Calculated properties

| Compound | Theory | Result |
|---|---|---|
| Si hopping along O-Si⁴⁺-O at a Si(110)/SiO2 interface, model C (around 29: Si-O-Si 155° and 155°) at +4.0% strain | PET-MAD (a learned potential) | formation energy relative to the atom in crystalline Si 4.59 eV; migration barrier 0.575 eV |
| substitutional Se on Si site 2 (2 Ge and 2 Si neighbors) in layer 4 of the a-Ti₀.₅₀(Si,Ge)0.50/Si₀.₅Ge₀.₅ interface (sample 13) | HSE06+SOC | segregation energy from the bulk -1.51 eV; shift of the electron barrier -0.792 eV |